Computed values

AuHO (space group Aem2), -1.6% biaxial strain in the (100) plane | r2SCAN+D3(BJ) | theoretical VBM–CBM gap 0.43 eV
NaLaTi2O6 (space group I-42m), -2.25% uniaxial strain along [001] | DFT (r2SCAN) | theoretical VBM–CBM gap 2.49 eV
cubic lead titanate (space group Pm-3m), relaxed from Pmmm | GW (G0W0 from PBE) | theoretical VBM–CBM gap 2.83 eV
orthorhombic Al8AsPSb6 (space group Amm2), +5.4% [001]/[100] shear strain | DFT (r2SCAN) | theoretical VBM–CBM gap 1.02 eV